Simulation summary

Pd2RhO6 (space group P42/mnm) was studied in r²SCAN, where its resistivity times mean free path along worst axis equals 22.3 ×10⁻¹⁶ Ω m² and its spin polarisation of current equals 37 %.
La2TiRh3As4 (space group P-4m2) was studied in r²SCAN, where its resistivity times mean free path along worst axis equals 211 ×10⁻¹⁶ Ω m².
Within r²SCAN, Y3Pd2In (space group P4/mmm) is found to have a resistivity times mean free path along worst axis of 15.8 ×10⁻¹⁶ Ω m².
Ca3Pd2Au2 (space group C2/m) was studied in r²SCAN, where its resistivity times mean free path along worst axis equals 22.7 ×10⁻¹⁶ Ω m².
La7AsBr12 (space group R-3) was studied in r²SCAN+rVV10, where its resistivity times mean free path along worst axis equals 354 ×10⁻¹⁶ Ω m².
Within r²SCAN, Nb2W (space group Fmmm) is found to have a resistivity times mean free path along worst axis of 6.45 ×10⁻¹⁶ Ω m².
Mo2Ni6Ir (space group Fmmm) was studied in r²SCAN, where its resistivity times mean free path along worst axis equals 9.67 ×10⁻¹⁶ Ω m².
Within r²SCAN, RuCuGa2 (space group P4/mmm) is found to have a resistivity times mean free path along worst axis of 16.0 ×10⁻¹⁶ Ω m².